Computed values

We ran r2SCAN+rVV10 on P6222 CrSi2(10-10) on I-42d CuInTe2(110) and found that its W_sep is 1.76 J m-2, its shortest interfacial contact distance is 2.37 Å and its interface dipole (ID) is -0.69 eV.
We ran r2SCAN+rVV10 with HSE06 band edges on a cubic TiRu(111)/hexagonal lanthanum fluoride selenide (0001) Schottky contact (remark: this method failed a lab check: a barrier's change between two metals on one substrate) and found that its electron Schottky barrier is 0.16 eV and its hole Schottky barrier is 2.28 eV.
When I41/amd Sn(101) on Fd-3m LaNi2(110) is calculated with r2SCAN+rVV10, the W_sep is 2.39 J m-2, the shortest interfacial contact distance is 2.52 Å and the contact potential difference Φ(Sn) − Φ(LaNi2) is 1.71 eV.
When I4/mmm Ba3In2O6(001) on R3m InSe(0001) is calculated with r2SCAN+rVV10, the W_sep is 0.31 J m-2, the shortest interfacial contact distance is 3.17 Å and the interface dipole (ID) is -0.42 eV.